DFT results

We ran r2SCAN + spin-orbit coupling on CB electrons in rhombohedral Y3AlO6 (#148) and found that its Seebeck coefficient (1e+18 cm⁻³ doping, 600 K) is -765 μV/K, its Seebeck coefficient (1e+19 cm⁻³ doping, 600 K) is -567 μV/K, its Seebeck coefficient (1e+20 cm⁻³ doping, 600 K) is -369 μV/K and its Seebeck coefficient (1e+21 cm⁻³ doping, 600 K) is -175 μV/K.
We ran r2SCAN+rVV10 on tetragonal Rb2CdCl2F2 (#139) (at 300 K) and found that its frequency below which phonons contribute 50% of κ_L is 37 cm⁻¹ and its frequency below which phonons contribute 90% of κ_L is 101 cm⁻¹.
When cubic BaSrAgBi (#216) is calculated with r2SCAN+rVV10, the maximum phonon wavenumber is 123 cm⁻¹, the highest long-wavelength LO phonon frequency ω_LO is 109 cm⁻¹, the mean vibrational frequency is 70 cm⁻¹, the Θ_D from the first moment of the phonon DOS is 134 K, the width of the widest forbidden frequency range between phonon bands is 0 cm⁻¹ and the zero-point energy is 13.0 meV/atom.
We ran r2SCAN on rhombohedral Ga3O3(AsO4) (#160) and found that its maximum polar LO phonon wavenumber is 1007 cm⁻¹.
We ran r2SCAN + spin-orbit coupling on orthorhombic CoAsS (#31) (remark: The undoped crystal's own electrons and holes change the coefficient by 10 μV/K or more up to 10¹⁹ per cm³ at 300 K, up to 10²⁰ at 600 K and up to 10²⁰ at 900 K, and the second set's often at heavier doping and lower temperature too. Those values hang on the gap, and on giving electrons and holes the same relaxation time. r2SCAN usually makes a gap too narrow. HSE06 gives these bands a gap of 0.78 eV) and found that its intrinsic electrical conductivity divided by the relaxation time at room temperature is 0.46 ×10¹⁸ per Ω m s, its intrinsic electrical conductivity divided by the relaxation time at 600 K is 2.5 ×10¹⁸ per Ω m s and its intrinsic electrical conductivity divided by the relaxation time at 900 K is 5.7 ×10¹⁸ per Ω m s.
When monoclinic GaNbO4 (#12) (at 300 K) is calculated with r2SCAN, the lattice component of thermal conductivity (κ_l) is 8.9 W/(m K), the isotopically pure lattice thermal conductivity is 8.9 W/(m K), the lattice thermal conductivity at a grain size of 100 nm is 5.3 W/(m K), the lattice thermal diffusivity α_L is 3.6 mm²/s, the isochoric heat capacity per unit volume is 2.48 MJ/(m³ K) and the heat-capacity-weighted relative anharmonic linewidth (% of phonon frequency) is 2.4.
When CB electrons in cubic Mg4P6N12Se (#217) is calculated with HSE06 + spin-orbit coupling, the Seebeck coefficient (1e+18 cm⁻³ doping, 600 K) is -490 μV/K, the Seebeck coefficient (1e+19 cm⁻³ doping, 600 K) is -294 μV/K and the Seebeck coefficient (1e+20 cm⁻³ doping, 600 K) is -122 μV/K.
When triclinic Mg4TiN4 (#2) (at 300 K) is calculated with r2SCAN, the median mean free path of heat carriers is 49 nm, the median group velocity v_g of the heat carriers is 5.0 km s⁻¹ and the median phonon scattering time for heat-carrying modes is 8.5 ps.
We ran HSE06 + spin-orbit coupling on orthorhombic TcP3 (#62) and found that its intrinsic a-axis conductivity normalised by the relaxation time τ at 600 K is 0.0010 ×10¹⁸ per Ω m s, its intrinsic a-axis conductivity normalised by the relaxation time τ at 900 K is 0.031 ×10¹⁸ per Ω m s, its b-axis electrical conductivity per relaxation time σ/τ of the undoped material at 600 K is 0.00061 ×10¹⁸ per Ω m s, its b-axis electrical conductivity per relaxation time σ/τ of the undoped material at 900 K is 0.032 ×10¹⁸ per Ω m s, its c-axis electrical conductivity per relaxation time σ/τ of the undoped material at 600 K is 0.0012 ×10¹⁸ per Ω m s and its c-axis electrical conductivity per relaxation time σ/τ of the undoped material at 900 K is 0.043 ×10¹⁸ per Ω m s.
We ran HSE06 + spin-orbit coupling on orthorhombic Ba3CaGe2 (#72) and found that its Seebeck coefficient at zero doping and T = 300 K is -185 μV/K, its Seebeck coefficient at zero doping and T = 600 K is -108 μV/K and its Seebeck coefficient at zero doping and T = 900 K is -74 μV/K.
We ran r2SCAN on Ag2FeGeSe4 (Pmn21) and found that its specific isochoric heat capacity c_v at T = 298 K is 0.289 J/(g K).
We ran HSE06 + spin-orbit coupling on monoclinic YCuMgTe3 (#11) and found that its intrinsic electrical conductivity divided by the relaxation time at 600 K is 0.00082 ×10¹⁸ per Ω m s and its intrinsic electrical conductivity divided by the relaxation time at 900 K is 0.025 ×10¹⁸ per Ω m s.